1. Ga6TeSe2S3 (P3m1), Si substituting for Ga (site 5 of 6), 16.7% Si: HSE06+D3(BJ) calculated largest gap near EF 1.274 eV, calculated gap between the highest occupied and lowest unoccupied levels 0.000 eV
2. Ag2CuAl2 (R-3m), neutral Al vacancy, 35-atom cell, from the pure elements: DFT-r2SCAN energy of formation 1.01 eV
3. LaAl3Ge2 (P6_3/mmc): DFT-HSE06 near-Fermi-level density of states (DOS, window half-width ≈ 0.4 eV) 0.328 states/eV per atom
4. rock-salt NaH, (001) face, 7.2 Å film: DFT-r2SCAN surface energy σ 0.26 J m⁻²
5. Sc4SiTe3 (I4/mmm), P substituting for Te (site 1 of 2), 1 in 15: DFT-r2SCAN a-axis lattice constant 5.747 Å, c lattice constant 11.64 Å, doped-site bond distance d_avg, averaged over the 6 nearest neighbours 2.765 Å, relative change in volume per atom -1.508 %
6. Au2In2SnBi (R3m): DFT-HSE06 (remark: doubtful: it includes the strain energy of another functional's geometry) formation energy per atom -0.14 eV/atom
7. In2Ga2BAs5 (R3m): PET-MAD-S 1.6 (machine-learned potential) lowest Γ-point phonon frequency excluding acoustic modes (imaginary reported as negative) 37.62 cm^-1
8. K2NiF4-type Ca2SiO4 (I4/mmm), S substituting for O (next to 2 Si), 1 in 20: DFT-HSE06 substitutional energy 6.34 eV